Simulation summary

Formula & Space group & Case & Method & Remark & Result \\
\hline
Li$_{2}$MgCdBiSb & #25 & [001], [100] shear strain component = +3.6% & r2SCANh & - & calculated min. direct gap 1.157 eV \\
Sc$_{4}$P$_{3}$Se & #221 & lattice parameters set to Sc$_{4}$As$_{3}$Se values & DFT (r2SCAN) & - & ⟨d$_{NN}$⟩ 2.737 Å; ⟨d$_{NN}$⟩ (P site, 6-fold coordination) 2.737 Å \\
Zn$_{3}$Ru & #194 & - & WC & - & ΔE$_{f}$ -0.1 eV atom⁻¹ \\
Ti$_{5}$Ta & #189 & - & PET-OMAD-S (machine-learned potential) & without LO-TO splitting & highest-frequency Γ mode without LO–TO splitting 286 cm⁻¹ \\
LiRhTe$_{2}$ & #164 & - & DFT-LDA & - & electronic DOS in a window of about ±0.2 eV centered on the Fermi energy 0.289 states/eV per atom; mean Fermi speed 3.375 10⁵ m/s \\
ordered Ge$_{2.5}$Sn$_{1.5}$C$_{3}$ & #8 & - & PET-MAD-S 1.6 (machine-learned potential) & - & bulk modulus 65 GPa \\
Sr$_{2}$CdAu & #38 & - & HSEsol & - & electronic DOS in a window of about ±0.2 eV centered on the Fermi energy 0.594 states/eV per atom; mean Fermi speed 4.744 10⁵ m/s \\
NbW4RuC6 & P-6m2 & - & DFT (PBEsol) & doubtful & dimensionless electron–phonon coupling λ$_{el}$-ph 0.401 \\
ordered Ge$_{0.75}$Si$_{0.25}$ & #115 & under 6 GPa pressure & DFT (PBEsol) & - & volume per atom 21 Å3/atom \\
In$_{4}$Al$_{3}$As$_{2}$Sb$_{5}$ & #160 & +1% uniaxial strain parallel to [0001] & DFT (r2SCAN) & - & lowest optical-branch frequency at the BZ center (negative for an imaginary mode) 24.22 cm⁻¹ \\
Pd2AgZn & P4/mmm & - & rMS-RPBEl & - & calculated band gap E$_{g}$ 0.0 eV \\
RbLiSnCl$_{6}$ & #149 & -1.6% (0001) biaxial strain & hybrid DFT (HSE06) & without LO-TO splitting & highest-frequency Γ mode without LO–TO splitting 326 cm⁻¹ \\